The reaction Mo(cht)(CO)2* + H2 → MoH(cht)(CO)2* + H* (with that H on an atom that held the fragment, with further changes of bonds) on amorphous HfO2 with 6.7 OH per nm² on which Mo(cht)(CO)3 has adsorbed as Mo(cht)(CO)2* with release of CO (1.19 nm² cell) was studied in HSE06-D3(BJ)//r2SCAN+rVV10 (remark: not checked against measurements; one patch of a glass that a learned potential made; other bonds change too; the precursor's own reaction is doubtful; the reference surface relaxed to a lower form; the saddle may be that of another motion; the surface rearranged as it relaxed), where its reaction barrier from the adsorbed state equals 0.90 eV and its saddle-point energy relative to the isolated reactants equals 0.78 eV.